{"formula": "monoclinic Zr2Cr15Zn47N64", "sg": "Cm", "xc": "r²SCAN", "mass density [g cm⁻³]": 5.60, "formation energy ΔEcp relative to the most competing phases [meV/atom]": 16}
{"formula": "Co6NbTe3", "sg": "P63/m", "xc": "r²SCAN", "mass density [g cm⁻³]": 7.92, "formation energy ΔEcp relative to the most competing phases [meV/atom]": 264, "E_coh [eV per atom]": 4.11, "total DOS at the Fermi energy [per eV per atom]": 0.23}
{"formula": "orthorhombic TlSmSi", "sg": "Cmcm", "xc": "r²SCAN+rVV10", "mass density [g cm⁻³]": 8.73, "formation energy ΔEcp relative to the most competing phases [meV/atom]": 71, "total DOS at the Fermi energy [per eV per atom]": 0.49}
{"formula": "triclinic Cu2B2O5(10-2) surface", "sg": "P-1", "xc": "r²SCAN+U+rVV10", "surface formation energy [J/m2]": 0.4}
{"formula": "tetragonal SnCaK2O4", "sg": "I-4", "xc": "HSE06", "heat of formation [eV per atom]": -1.9}
{"formula": "tetragonal Hf4MgO9", "sg": "I-4", "xc": "r²SCAN", "heat of formation [eV per atom]": -3.7}
{"formula": "TaZn2Al", "sg": "P4/mmm", "xc": "r²SCAN", "mass density [g cm⁻³]": 9.43, "formation energy ΔEcp relative to the most competing phases [meV/atom]": 43, "E_coh [eV per atom]": 3.83, "total DOS at the Fermi energy [per eV per atom]": 0.20}
{"formula": "orthorhombic Ga2InZnAs3Te", "sg": "Pmn21", "xc": "r²SCAN+rVV10", "heat of formation [eV per atom]": -0.4}
{"formula": "cubic Ni7Mn4Ge6(111) surface", "sg": "Im-3m", "case": "slab: large", "xc": "RPBE", "Ead of H using RPBE [eV]": -0.38, "CH3 adsorption energy (RPBE) [eV]": 1.01, "E_ads(H) − E_ads(CH3) (RPBE) [eV]": -1.38}
{"formula": "Sr4MgZnPt6F36", "sg": "P-1", "xc": "r²SCAN0", "mass density [g cm⁻³]": 5.52, "formation energy ΔEcp relative to the most competing phases [meV/atom]": 34}
{"formula": "cubic Co2ScAs", "sg": "Fm-3m", "xc": "r²SCAN", "maximum on-site magnetic moment [μ_B]": 1.23, "saturation magnetization [T]": 0.45, "magnitude of the spin polarization at the Fermi level [%]": 100, "energy of the lowest non-ferromagnetic order relative to the ferromagnetic state [meV per magnetic atom]": 159}
{"formula": "Heusler AlMnRh2", "xc": "r²SCAN", "maximum on-site magnetic moment [μ_B]": 3.88, "saturation magnetization [T]": 0.00, "magnitude of the spin polarization at the Fermi level [%]": 0.00, "energy of the lowest non-ferromagnetic order relative to the ferromagnetic state [meV per magnetic atom]": -20}
{"formula": "tetragonal FeNi4O5", "sg": "I4/m", "xc": "r²SCAN", "shear modulus [GPa]": 85, "Young modulus [GPa]": 226}
{"formula": "monoclinic Al2PdSe3", "sg": "Cc", "xc": "r²SCAN", "net magnetization [μB per atom]": 0.0}
{"formula": "monoclinic Hf2Cs2Te5", "sg": "C2/m", "xc": "r²SCAN+rVV10", "mass density [g cm⁻³]": 6.25, "formation energy ΔEcp relative to the most competing phases [meV/atom]": 20, "E_coh [eV per atom]": 4.17}
{"formula": "tetragonal GaTaAs(112) surface", "sg": "I4/mmm", "xc": "r²SCAN", "surface formation energy [J/m2]": 1.4}